When monoclinic TlBaFe2Cl8 (C2/m) is calculated with r2SCAN+U+rVV10, the energy of formation is -1.49 eV/atom. We ran r2SCAN+U on tetragonal NiAsO4 (I41md) and found that its elastic constant (C11) is 361 GPa, its elastic constant (C12) is -3.5 GPa, its elastic constant (C13) is 160 GPa, its elastic constant (C33) is 459 GPa, its elastic constant (C44) is 119 GPa and its elastic constant (C66) is 30.9 GPa. When Sr4Ca4Mn7TiO24 (Cm) is calculated with r2SCAN+U, the nearest neighbours (Mn–O) is 1.85 Å, the nearest neighbours (Ti–O) is 1.91 Å, the nearest neighbours (Ca–O) is 2.37 Å and the nearest neighbours (Sr–O) is 2.45 Å. We ran r2SCAN on tetragonal SrMgRhZn2 (P4/mmm) and found that its mean Bader charge (Sr) is 1.38 e, its mean Bader charge (Mg) is 1.24 e, its mean Bader charge (Rh) is -2.20 e and its mean Bader charge (Zn) is -0.21 e.